Computed values

Q: What does DFT-HSE06 give for VW2Mo5 intermetallic (space group I4/mmm, #139)?
A: The B0 is 288 GPa.

Q: What does rVV10 give for zirconium tin platinum telluride (ZrSnPtTe6) (space group Cm, #8)?
A: The B0 is 34 GPa.

Task: estimate the DFT-HSE06 result for Mg4LaCd intermetallic (space group P4/mmm, #123).
Answer: B0 38 GPa

Task: estimate the PET-OMAD-S+D3(BJ) (machine-learned potential) result for SiGeS2Se2 (space group P21, #4).
Answer: B0 20 GPa

Task: estimate the MACE-MPA-0 (machine-learned potential) result for La2In3GaAl4 intermetallic (space group Amm2, #38).
Answer: B0 53 GPa

Task: estimate the DFT-PBEsol result for TiTaMoIr intermetallic (space group F-43m, #216).
Answer: B0 254 GPa

Task: estimate the PET-OMat-S (machine-learned potential) result for CsRb2MgI5 (space group Immm).
Answer: B0 11 GPa

Q: What does PET-MAD-S 1.6 (machine-learned potential) give for C2GeSi9 (space group P3m1, #156)?
A: The B0 is 102 GPa.

Task: estimate the PET-OMat-S (machine-learned potential) result for TiIrRhAl6 intermetallic (space group P4mm, #99).
Answer: B0 105 GPa

Q: What does SevenNet-l3i5 (machine-learned potential) give for LiLuNiSn intermetallic (space group F-43m, #216)?
A: The B0 is 96 GPa.

Task: estimate the DFT-r2SCAN result for gallium aluminum arsenide (GaAl3As4) (space group Cm, #8).
Answer: B0 75 GPa

Q: What does MACE-MPA-0 (machine-learned potential) give for TiMn3Au8 (space group Immm)?
A: The B0 is 136 GPa.

Task: estimate the DFT-PBEsol result for iridium nickel silicide (IrNiSi4) (space group R-3m, #166).
Answer: B0 176 GPa

Q: What does PET-OMAD-S (machine-learned potential) give for Pb2GeSi (space group I212121, #24)?
A: The B0 is 44 GPa.

Task: estimate the CAM-B3LYP result for rubidium lanthanum yttrium oxide (Rb2LaYO4) (space group P2/m, #10).
Answer: B0 79 GPa

Q: What does vdW-DF2 give for YTeCl (space group P4/nmm, #129)?
A: The B0 is 57 GPa.